Calculated properties

gaseous C2H5F, name: fluoroethane by G0W0@ωB97X-D3(BJ)//ωB97X-D3(BJ) (remark: not checked against measurements) => ionisation energy of occupied level 8, counted from the highest, degenerate levels grouped 21.4 eV, ionisation energy of occupied level 9, counted from the highest, degenerate levels grouped 25.0 eV, ionisation energy of occupied level 10, counted from the highest, degenerate levels grouped 37.2 eV
aqueous cleavage of the Si-O bond of Si(OH)2F-OH by F⁻ with NH4⁺, associative reaction path, 1 M etchant as a preformed complex, 3 added explicit waters by DLPNO-CCSD(T)/CBS//B3LYP-D4 plus ωB97M-V/SMD solvation (remark: this method missed its lab check) => G(reactant complex) − G(separated reactants) at 25 °C 7.0 kJ/mol, ΔG of TS1 for Si-F bond formation at 25 °C with respect to the separate reactants 26.7 kJ/mol, relative Gibbs energy of intermediate 1 (adduct, 25 °C, separated reactants = 0) -1.6 kJ/mol, Gibbs energy ΔG at 25 °C of transition state 3 (silicon–oxygen bond cleavage accompanied by hydrogen transfer) referenced to infinitely separated reactants 49.1 kJ/mol, ΔG(separated reactants → product complex) at 25 °C 12.8 kJ/mol
amorphous In-Zn oxide (In:Zn = 1:5), Zn atom (bonded to 4 O; 2.85 Å from the defect) at two interstitial H from a split H2 (charge 0; as one H on metal and a hydroxyl; the metals nearest to either H are Zn at 1.6 Å, Zn at 2.4 Å, Zn at 2.5 Å, In at 2.6 Å and In at 2.7 Å) by HSE06 on r2SCAN geometries (remark: such values missed their lab check; a learned potential made the glass; includes a lasting rearrangement of the glass) => nuclear quadrupole coupling constant C_Q of ⁶⁷Zn 10.0 MHz
a-InGaZnO (In:Ga:Zn = 5:1:3), O atom (bonded to 3 In and 1 Zn at 2.12 to 2.19 Å), quenched structure 5, no defects by r2SCAN with semicore states (remark: such values missed their lab check; a learned potential made the glass) => C_Q(¹⁷O) 2.15 MHz
F-terminated Si(100)-(2×1), one F per dimer atom, etch step Cl(g) → Cl (on its neighbour Si), with none of the surface's bonds parted (the first reaction of Cl• near the Si-Si back bond of (*Si)2SiF2; once the site has reacted with 1 F2), lateral cell area of 1.18 nm² by HSE06-D3(BJ)//r2SCAN+rVV10 (remark: this method missed its lab check on barriers; a barrierless path may exist; a lower path may exist; another bond may react more easily; its electronic state is in doubt; semilocal DFT tends to lower or remove radicals' barriers; the etchant has already bound at the start; the path was followed in a higher electronic state; the saddle covers only part of the step; the saddle may be that of another motion) => reverse barrier 0.29 eV
otherwise H-covered Ge(001)-2×1, reaction SiHCl3(g) → SiCl3* + H* (dissociative adsorption; SiCl3 goes to the Sn atom and H to the Ge atom) at the two atoms of one dimer (bare Ge and bare Sn), 2.56 nm² cell by r2SCAN+rVV10 => transition-state interatomic distance of the Si–Sn bond made in the reaction 2.95 Å, transition-state interatomic distance of the H–Ge bond made in the reaction 1.74 Å, R(Si-H) in the transition-state geometry, bond broken 1.66 Å, lower bound on the imaginary vibrational wavenumber of the transition state 84 cm⁻¹
a-InGaZnO (In:Ga:Zn = 1:2:1), O atom (bonded to 1 In and 2 Ga; to 2 In and 1 Ga without the defect; 3.23 Å from the defect) at an O vacancy (charge +2; the missing O was bonded to 2 In, 1 Ga and 1 Zn; nearest metals Ga at 2.1 Å, In at 2.3 Å, Zn at 2.6 Å, In at 3.1 Å and Zn at 3.3 Å) by HSE06 on r2SCAN geometries (remark: such values missed their lab check; a learned potential made the glass) => C_Q(¹⁷O) -4.97 MHz
reactant complex of the gas-phase abstraction Ir(acac)3 + H → Ir(CH3C(O)CHC(CH2)O)(acac)2 + H2, doublet; acac: acetylacetonate by r2SCAN-D4//ωB97X-D3(BJ) (remark: not checked against measurements) => relative enthalpy at 298 K (vs. separated reactants) -3.4 kJ/mol
TaN [Fm-3m], free-standing 0.59 nm diameter [110] nanowire, 8 atoms per repeat, as Ta4N4 by DFT-r2SCAN (remark: magnetic here, unlike the bulk, perhaps spuriously) => N(EF) 0.148 states/(eV atom)
amorphous HfO2 with 6.7 OH per nm², band of the O-H stretch of OH bonded to two Hf (one mode per cell) at the reacting site before the step O-H* + HfCl4 → O-HfCl3* + HCl, 1.2 nm² cell by rev-vdW-DF2 (remark: one small patch, and a learned potential made the glass) => avg. bond length (stretching bonds) 0.971 Å
sodium at the Σ5 (310)[001] symmetric tilt grain boundary in fcc copper, Cu substitutional site, 2.1 Å off the boundary plane, 1 solute/0.81 nm² by DFT-r2SCAN (remark: this method missed its lab check) => dopant or impurity segregation energy, bulk Cu substitutional site as zero (negative if trapped) -0.32 eV
gas-phase reaction SiCl(CH3)3 + CH3CH2OH → SiCl(CH3)2(OCH2CH3) + CH4 by CCSD(T)//ωB97X-D3(BJ) => ΔH_rxn at 298 K -113.8 kJ/mol
reaction of the HF2⁻ anion with Zr(OH)3–OZr(OH)3 (model compound for ZrO2) that cleaves the Zr–O linkage in water, no additional explicit H2O molecules, 1 mol/L etchant, path in which the incoming group first binds to the metal by ωB97M-V/C-PCM//B3LYP-D4 (remark: this method missed its lab check; the metal has fewer neighbors than in many solids, so may react far more easily than its film; the metal may hold too few waters; with so few waters the barrier may be far off; ωB97M-V's barriers on metals are below measured ones; forms with a further bridge, which can be much lower, were left out) => overall free-energy barrier ΔG‡ (25 °C, largest climb from the reactants or any earlier minimum) 76.2 kJ/mol, log10 of the reaction rate per bond in 1/s from the Eyring equation at 25 °C with 1 M etchant -0.6
(2×1)-reconstructed Si0.5Ge0.5(100) surface with each dimer atom terminated by one chlorine atom, etch step (*Ge)GeCl3 + HCl(g) → *GeH + GeCl4(g) (HCl breaking the last Ge-Ge back bond; once the site has reacted with 2 Cl2), Ge site with initial bond lengths Ge–Cl 2.17, 2.17, 2.18 Å and Ge–Ge 2.57 Å, 2.57 Å bond cleaved, 1.22 nm² cell by HSE06-D3(BJ)//r2SCAN+rVV10 (remark: includes the strain of a crowded layer; its k-points omit Γ, so the gap may be too wide; may include the relief of strain in an etched pit; one random arrangement of the alloy) => calculated band gap Eg of the thin slab after reaction (surface states included, any gas-phase product removed) 2.06 eV, highest occupied energy level of the slab relative to vacuum after the reaction step and removal of any gaseous product -6.62 eV, E_LUMO of the reacted slab (E_vac = 0, any gas product removed) -4.56 eV
Ni2Al3 [P-3m1], rhenium diffusion via vacancies, substitutional on the Ni site, paired with V_Ni by PBEsol on r2SCAN geometries (remark: the same calculation in r2SCAN missed its lab check) => diffusion activation energy at constant vacancy concentration 2.17 eV
an O vacancy with added F near the interface of SiO2 on Si(001) (model 3), 1.8 Å into the amorphous SiO2 from interface 1 by DFT-HSE06 (remark: one site in one model; its depth differs with its charge; this method missed its lab check) => +1/0 CTL with respect to the VBM of Si 0.81 eV, 0/-1 CTL with respect to the VBM of Si 1.07 eV